Simulation summary

Compound	Symmetry	System	Theory	Strain normal to the (11-20) plane [%]
rhombohedral Zr₂AuGa₃	R3̄m, #166	-1.2% (112̄0) biaxial strain	DFT (r2SCAN)	0.875
rhombohedral Sc₄SeTe₂	R3̄m, #166	+0.5% (112̄0) biaxial strain	DFT (PBEsol)	-0.377
LiNbO3-type ZnGeO₃	-	-2.4% (112̄0) biaxial strain	DFT (r2SCAN)	1.748
InGa3Al2N6	R3	-2% biaxial strain in the (11-20) plane	DFT (r2SCAN)	1.372
h-ZrRuP	P6̄2m, #189	-0.5% (112̄0) biaxial strain	DFT (r2SCAN)	0.451
CaZrSeO6	P312	+1.6% biaxial strain in the (11-20) plane	hybrid DFT (HSE06)	-1.166
Pd2Co3Ni2	R3m	-2% biaxial strain in the (11-20) plane	DFT (PBEsol)	1.714
trigonal Mg₅ZnSe₃Te₃	P3m1, #156	+1.5% (112̄0) biaxial strain	hybrid DFT (HSE06)	-1.315
In3Ga2BSb6	P3m1	+1% biaxial strain in the (11-20) plane	DFT (r2SCAN)	-0.741
hexagonal CsSrCO₃F	P6̄m2, #187	-2% (112̄0) biaxial strain	hybrid DFT (HSE06)	1.605
rhombohedral Na₄LiI₅	R3̄m, #166	-1% (112̄0) biaxial strain	hybrid DFT (HSE06)	0.897
hexagonal Ni₂SnSb	P6̄m2, #187	+1.5% (112̄0) biaxial strain	DFT (r2SCAN)	-1.544
rhombohedral Au₅Sn	R32, #155	-1.5% (112̄0) biaxial strain	DFT (r2SCAN)	2.260